Calculated properties

r²SCAN predicts that CaSe2 [Pa-3] has a bulk modulus of 41 GPa.
r2SCAN+U predicts that FeCrO3 [R-3] has a formation energy of -2.03 eV per atom.
r²SCAN gives the indium sulfide In4S5 [R-3m] a formation energy of -0.66 eV per atom.
Boltzmann equation in r2SCAN+rVV10, with Zn's mass set to 24.3 gives the zinc tin nitride ZnSnN2 [P-4m2] (temperature: 300, mass of: Zn, mass: 24.3) a share of the lattice thermal conductivity that is tunnelling between modes at 300 K by the Boltzmann equation in r2SCAN, with one element's mass changed of 0.15 %, a share of the heat-carrying phonons' scattering that is by four-phonon collisions at 300 K by the Boltzmann equation in r2SCAN, with one element's mass changed of 4.3 %, a free path beyond which half of the heat is carried at 300 K by the Boltzmann equation in r2SCAN, with one element's mass changed of 252.2 nm, a lattice thermal conductivity along a at 300 K by the Boltzmann equation in r2SCAN, with one element's mass changed of 87.67 W/(m K), a lattice thermal conductivity along b at 300 K by the Boltzmann equation in r2SCAN, with one element's mass changed of 87.67 W/(m K) and a lattice thermal conductivity along c at 300 K by the Boltzmann equation in r2SCAN, with one element's mass changed of 63.49 W/(m K).